| compound | symmetry | theory | formation energy per atom [eV/atom] |
|---|---|---|---|
| Si$_{4}$B$_{2}$O$_{11}$ | No. 2 | r²SCAN+rVV10 | -2.84 |
| HgNa$_{2}$SiO$_{4}$ | No. 7 | r2SCAN meta-GGA | -1.98 |
| Be$_{3}$Pt | No. 139 | r2SCAN meta-GGA | -0.51 |
| Ni$_{12}$Co$_{8}$CsN$_{4}$ | No. 123 | r2SCAN meta-GGA | 0.08 |
| NbSnO$_{4}$ | No. 65 | r²SCAN+rVV10 | -2.36 |
| ZnIr$_{2}$Zr | No. 225 | r2SCAN meta-GGA | -0.73 |
| In$_{2}$Ba$_{4}$Te$_{2}$S$_{5}$ | No. 127 | r²SCAN+rVV10 | -1.80 |
| Au$_{6}$Pt$_{9}$B$_{2}$ | No. 157 | r2SCAN meta-GGA | -0.10 |